Computed values

Crystal  Space group  Case  experiment  Functional  Remark  Result
tetragonal ZnTl2F4  I4/mmm, no. 139  (001) surface, 13.8 Å film  -  LDA  -  calculated min. direct gap 3.517 eV
orthorhombic Na2KP  Pmmn, no. 59  (010) surface, 12.8 Å film  -  HSE06  -  ionization energy 2.9 eV
cubic TaHfK2O6  Fm-3m, no. 225  Y substituting for K (Y_K), 1 in 8  -  HSE06  -  D(E) averaged from about 0.4 eV below to about 0.4 eV above E_F 0.261 states/eV per atom
tetragonal NiRuTi2Sb2  I-42d, no. 122  (110) surface, 10.6 Å film  -  HISS  -  ionization energy 4.6 eV
orthorhombic tin monosulfide  Cmc21, no. 36  -  SnS (herzenbergite, Pnma): band gap = 1.1 eV (indirect)  rev-vdW-DF2  -  calculated E_gap 0.6 eV
Ti2TaNb8  C2/m  (100) surface, 11.6 Å film  -  HISS  doubtful: it includes the strain energy of another functional's geometry  E_surf 2.4 J m⁻²
Hf4S7Se  -  2D sheet  -  r²SCAN  -  conduction band minimum below the vacuum level 5.1 eV
monoclinic HgPb2O2Cl2  C2/m, no. 12  (010) surface, 9.7 Å film  -  HSE06  -  calculated min. direct gap 3.675 eV
trigonal Zn2CdSTe2  P3m1, no. 156  neutral Cd vacancy defect (Vac_Cd), 24-atom cell  -  HSE06  -  calculated largest spacing between adjacent energy levels near the Fermi level 2.123 eV; calculated E_LUMO − E_HOMO 0.000 eV
monoclinic Al5In2P2As5  Cm, no. 8  neutral As vacancy defect (Vac_As) (site 4 of 5), 42-atom cell  -  SOGGA  doubtful  net magnetic moment of the simulation cell (spin only) 0.496 μ_B; maximum atom-resolved spin moment 0.033 μ_B
cubic ZnCuHfMg  F-43m, no. 216  (110) surface, 6.7 Å film  -  HSE06  -  calculated E_gap 0.0 eV
Cd4HgS5  Imm2  (010) surface, 10.3 Å film  -  MS2  -  calculated E_gap 1.4 eV
B1 strontium oxide  -  -  band gap = 5.8 eV  HSE06  -  calculated E_gap 4.8 eV
Cd2HgSe3  P21  neutral Hg vacancy, 24-atom cell  -  r²SCAN+D3(BJ)-ATM  doubtful: the moment doesn't fit the electron count, so bands are partly filled on this k-mesh  net magnetic moment of the simulation cell (spin only) 0.562 μ_B; maximum atom-resolved spin moment 0.108 μ_B
tetragonal Re3MnSr4Si4  I-42m, no. 121  -  -  PET-OMat-S (machine-learned potential)  not the ground state  formation enthalpy -0.2 eV atom⁻¹
tetragonal Sn3GaPt12  P4/mmm, no. 123  neutral Pt vacancy defect (Vac_Pt) (site 5 of 5), 32-atom cell  -  SOGGA  -  D(E) averaged from about 0.4 eV below to about 0.4 eV above E_F 0.394 states/eV per atom